Calculated properties

Within PET-MAD-S 1.6 (machine-learned potential), BaAl4 in I4/mmm (-3% biaxial strain in the (100) plane) is found to have an E_strain of 16.39 meV per atom and an average in-plane normal stress (+ tensile, − compressive) of -3.936 GPa.
CoIrNi6Si8 in Pm was studied in MACE-MPA-0 (machine-learned potential), where its lowest optical-branch frequency at the BZ center (negative for an imaginary mode) equals 88.22 cm⁻¹.
Experiment gives PbZrO3 (Pm-3m) a = 4.15 Å (cubic, 573 K). cubic PbZrO3 in Pm-3m was studied in DFT-PBEsol, where its mean distance to the closest neighbouring atom equals 2.243 Å, its unit-cell parameter a equals 4.143 Å and its ⟨d⟩ from the Zr site to its 6 NNs equals 2.072 Å.
Within DFT-PBE, Sn3GeSi2N8 in Pm (+0.75% uniaxial strain along [010]) is found to have a unit-cell parameter a of 8.309 Å, a unit-cell edge length b of 3.228 Å, a c lattice constant of 8.338 Å, a crystal density of 5.095 g/cm3, a mean distance to the closest neighbouring atom of 1.857 Å and a minimum first-shell coordination distance d_min of N of 1.732 Å.
ordered HfW0.5Mo1.5N3 in P3m1 (-1.5% equibiaxial strain in (0001)) was studied in PET-OMAD-S (machine-learned potential), where its E_strain equals 7.554 meV per atom and its average in-plane normal stress (+ tensile, − compressive) equals -8.177 GPa.
Within DFT-PBE, ruthenia (RuO2) in P42/mnm (+1% equibiaxial strain in (001)) is found to have an electronic density of states near the Fermi level (within about 0.2 eV) of 0.605 states/eV per atom.
Within DFT-PBE, HfMoTiN3 in Imm2 is found to have a volume per atom of 11 Å³ per atom.
Within DFT-PBEsol, Mg2CdZn3O6 in Cm is found to have a lowest optical-branch frequency at the BZ center (negative for an imaginary mode) of 59.66 cm⁻¹.
Within GW (G₀W₀@LDA), ordered CsCl0.5Br0.5 in P4/mmm (+3.6% equibiaxial strain in (001)) is found to have a computed smallest direct gap of 6.861 eV.
Within LAK, a sheet of SnZnTe2 (+3% biaxial strain in its plane) (remark: doubtful) is found to have an E_vac − E_CBM of 4.7 eV.
Within rev-vdW-DF2, CuBiTeCl2 in Cmcm is found to have an orientationally averaged effective hole mass (harmonic average) of 1.138 mₑ.
AgCrHfS4 in P2/m (+1.6% strain along [100], no Poisson relaxation) was studied in DFT-PBE, where its maximum site-projected spin moment equals 3.181 Bohr magnetons.